First-principles data

According to PET-OMAD-S (machine-learned potential), Ni3Sn2Bi2 intermetallic [C2/m] (+1.5% biaxial strain in the (001) plane) has an energy relative to the unstrained cell of 2.983 meV/atom and a mean in-plane stress, positive in tension of 1.656 GPa.
According to DFT-LDA, Au4InBi intermetallic [R3] (+3% uniaxial strain along [0001], other dimensions held) (remark: doubtful) has an energy relative to the unstrained cell of 8.500 meV/atom.
At the GGA-PBEsol level, GeSiN2O [P21] (+2.25% biaxial strain in the (100) plane, other dimensions held) (remark: doubtful: it includes the strain energy of another functional's geometry) shows an energy relative to the unstrained cell of 14.06 meV/atom.
At the PET-OMat-S (machine-learned potential) level, GaBP2 [P3m1] (-0.5% biaxial strain in the (0001) plane) shows an energy relative to the unstrained cell of 0.540 meV/atom and a mean in-plane stress, positive in tension of -1.121 GPa.
At the GFN1-xTB (tight binding) level, GeSi2N4 [Cc] (-0.5% uniaxial strain along [010]) shows an energy relative to the unstrained cell of 0.200 meV/atom and a uniaxial stress, positive in tension of -1.175 GPa.
According to r2SCAN meta-GGA, W3MoO12 [Cm] (-2.4% uniaxial strain along [100]) has an energy relative to the unstrained cell of 4.630 meV/atom and a uniaxial stress, positive in tension of -4.399 GPa.
According to PBE+D3(BJ), β-bismuth monoiodide (+3% uniaxial strain along [100]) has an energy relative to the unstrained cell of 1.457 meV/atom and a uniaxial stress, positive in tension of 0.395 GPa.
At the PET-OMat-S (machine-learned potential) level, In2Ge2O7 [Fd-3m] (-2% biaxial strain in the (001) plane) shows an energy relative to the unstrained cell of 11.21 meV/atom and a mean in-plane stress, positive in tension of -8.440 GPa.
At the rev-vdW-DF2 level, β-platinum diiodide (+3% shear strain between [100] and [010]) shows an energy relative to the unstrained cell of 1.654 meV/atom and a shear stress of 0.553 GPa.
According to GGA-PBEsol, magnesium zinc oxide (Mg2ZnO3) [I4/mmm] (+1.6% uniaxial strain along [100]) has an energy relative to the unstrained cell of 1.877 meV/atom and a uniaxial stress, positive in tension of 4.129 GPa.
At the MACE-MPA-0 (machine-learned potential) level, scandium gallium aluminum nitride (ScGaAl2N4) [Cm] (+2.4% biaxial strain in the (010) plane, other dimensions held) shows an energy relative to the unstrained cell of 15.37 meV/atom and a mean in-plane stress, positive in tension of 8.282 GPa.
According to PET-MAD-S 1.6 (machine-learned potential), Au3In2 [P-3m1] (+2.4% biaxial strain in the (0001) plane) has an energy relative to the unstrained cell of 9.039 meV/atom and a mean in-plane stress, positive in tension of 2.827 GPa.
At the MEAM (force field) level, Fe5Co3 intermetallic [C2/m] (+2.4% biaxial strain in the (001) plane, other dimensions held) shows an energy relative to the unstrained cell of 18.61 meV/atom and a mean in-plane stress, positive in tension of 10.13 GPa.
According to PET-OMat-S (machine-learned potential), zinc indium gallium telluride (ZnInGaTe4) [C2] (-1.5% biaxial strain in the (001) plane) has an energy relative to the unstrained cell of 3.040 meV/atom and a mean in-plane stress, positive in tension of -1.032 GPa.
According to MACE-MPA-0 (machine-learned potential), PdNi3Ge2Si2 [Pm] (+1.5% biaxial strain in the (010) plane) has an energy relative to the unstrained cell of 2.197 meV/atom and a mean in-plane stress, positive in tension of 1.750 GPa.
According to PBE+D3(BJ), monoclinic indium monoselenide (+2.25% uniaxial strain along [010], other dimensions held) has an energy relative to the unstrained cell of 2.897 meV/atom and a uniaxial stress, positive in tension of 1.585 GPa.